Simulation summary

Calculations on a vacant oxygen site to which H and F have been added near the boundary between an amorphous SiO₂ film and the underlying amorphous InGaZnO₄ (model #2) (0.4 Å into the amorphous SiO2 from interface 1) with HISS (remark: one site in one model; includes a wider rearrangement of the stack; not checked against measurements) yield a binding energy (positive if bound) relative to a free H atom and a free F atom (charge 0 before and after) of 7.28 eV.